{"formula": "glassy InGaZnO4", "case": "O atom (neighbours Ga at 1.82 Å (which has 4 O), Zn at 1.95 Å (4 O), In at 2.12 Å (6 O); 3.06 Å from the defect) at an O vacancy holding one H (charge -1; as H on metal; the missing O was bonded to 1 In and 3 Ga; nearest metals Ga at 2.0 Å, Ga at 2.2 Å, Ga at 2.5 Å, In at 2.5 Å and In at 2.9 Å)", "xc": "HSE06 ΔSCF on r2SCAN geometries", "remark": "not checked against measurements; a learned potential made the glass; metals trap two of the electrons, and in HSE06 such forms are almost never as stable as charge +1; without the cell's charged background, about 0.2 eV higher per unit of positive charge", "O 1s binding energy relative to the average for oxygen in the defect-free film [eV]": -0.33}
{"formula": "alpha-cristobalite SiO2 (101) surface carrying 4.9 × 10¹⁴ single silanols/cm²", "case": "band of the bend of CH bonded to two C and Hf (mixed with the C-C stretch of CH bonded to two C and Hf; the 3rd highest in wavenumber of 6 such; 2 modes per cell) at the reacting site after the step O-Hf(C5H5)(NMe2)2* → O-HfH(C5H5)(NMe2)* + MeN=CH2 (earlier: HfCp(NMe2)3 binds at O-H and loses NMe2 as HNMe2), 1.6 nm² cell", "xc": "r2SCAN+rVV10", "remark": "the product may have lower forms", "portion of the band attributable to the stated motion [%]": 75}